DFT results

Q: What does r2SCAN give for Cu2CdGeTeSSe2 [Cm] (remark: doubtful: the gap is so narrow that the bands may be inverted)?
A: The me* is 0.06 m_0.

Task: estimate the HSE06 result for cubic KRb2P [Fm-3m].
Answer: me* 0.17 m_0